Computed values

Q: What does r²SCAN+rVV10 give for a gain peak (mostly the Si-O stretch of O bonded to Al and Si) in the infrared difference spectrum (after less before, reacting groups only, field normal to the surface, 20 cm-1 line width) of the step O-SiMe3* + AlMe3 → O-AlMe2* + SiMe4 (earlier: SiMe3(NMe2) binds at O-H and loses NMe2 as HNMe2) on Q³ α-cristobalite SiO2(101) surface (4.9 SiOH nm⁻²) (1.6 nm² per periodic cell) (remark: such values missed their lab check in r2SCAN+rVV10; the product may have lower forms)?
A: The harmonic wavenumber is 1105 cm-1.